Simulation summary

Compound	Symmetry	System	Theory	Work function [eV]
CoPt₂Cu intermetallic	#160	(11-20)-oriented surface, 4.0 Å film	r²SCAN	4.66
AgCu2Al	P4mm	(110) surface, 4.3 Å film	GGA-PBEsol	4.67